SevenNet-l3i5 (machine-learned potential) gives La4Y4Bi3Sb [I4mm] a formation energy from the elements of -0.77 eV per atom. MS1 gives a neutral Te-site vacancy (next to 1 In) in BiInTe3 [P-1, #2] (30 atoms per supercell, pure elements as reference) (remark: doubtful: it includes the strain energy of another functional's geometry) a formation energy E_f of 0.52 eV. M06-SX predicts that ZnInAl10 [C2/m, #12] has a density of states N(E) averaged over approximately EF ± 0.4 eV of 0.267 states/eV per atom. DFT-PBEsol gives Co substituting for In in CuAu-ordered CuInS2 [P-4m2] (1 in 8) (remark: doubtful: the moment doesn't fit the electron count, so bands are partly filled on this k-mesh) a M_tot per cell of 2.889 μ_B and a largest local spin magnetic moment μ_spin of 1.945 μ_B.